{"formula": "hexagonal boron nitride (0001)/copper indium sulfide (110) junction, fit 2", "xc": "r2SCAN+rVV10 with HSE06 band edges", "valence offset (film less substrate) [eV]": -1.44, "conduction offset (film less substrate) [eV]": 2.89}
{"formula": "P41212 SiO2(100) on Pmc21 ScAlN2(110) [wurtzite (10-10)]", "xc": "r2SCAN+rVV10 with HSE06 band edges", "valence offset (film less substrate) [eV]": -2.31, "conduction offset (film less substrate) [eV]": 1.03}